DFT results

crystal  symmetry  case  method  remark  result
Nb$_{6}$PtAl intermetallic  Pm-3  silicon-on-aluminum substitution, sublattice concentration 1/4  HSE06  -  N(E) within ~0.4 eV of E$_{F}$ 0.887 states/eV per atom
CuInTe2  I-42d  Co substituting for Cu, 1 in 8  r2SCAN+rVV10  doubtful  ΔE$_{sub}$ 0.88 eV